Computed values

compound, space group, case, method, remark, result
WTiMo2Te8, "P-6m2, No. 187", "neutral W(Mo) center, 48-site supercell", rVV10, -, DOS near EF (about ±0.4 eV) 0.316 states/eV per atom
Sc2Cu2In, "P4/mbm, No. 127", "(1 0 0) surface, 14.3-Å-thick slab", DFT (PBEsol), -, E_vac − EF 3.49 eV
CoIn2, Fddd, "(100) surface, 7.7 Å film", r2SCAN meta-GGA, -, DOS near EF (about ±0.2 eV) 0.437 states/eV per atom; largest on-site spin moment 1.694 μB
ZrOsAs, "P-62m, No. 189", "(10-10) surface, 17.0-Å-thick slab", r2SCAN meta-GGA, -, E_surf 2.10 J/m²
Sr2YAgSe4, "P2/m, No. 10", -, r2SCAN meta-GGA, -, θD from the mean sound velocity 244.9 K
RuCo3NiAg3, "P1, No. 1", -, PET-OMat-S (machine-learned potential), -, cell volume per atom 13.9 A^3/atom
YScRh2Te2, "P-4m2, No. 115", -, RPA@r2SCAN, doubtful: the result may have an error that comes from the set-up or the analysis, ΔH_mix relative to ScRhTe (F-43m) and YRhTe (F-43m) 30.70 meV/atom
AuCu, Pmma, "Cd substituting for Au, 1 in 16", HSE06 hybrid DFT, -, DOS near EF (about ±0.4 eV) 0.236 states/eV per atom